First-principles data

[r2SCAN] ordered ZrFeGe0.5Si0.5 in Pmc21: density = 6.91 g/cc, signed distance to the hull of all other phases (positive above) = 1 meV per atom, cohesive energy = 5.54 eV/atom, electronic density of states at the Fermi level N(EF) = 0.28 per eV per atom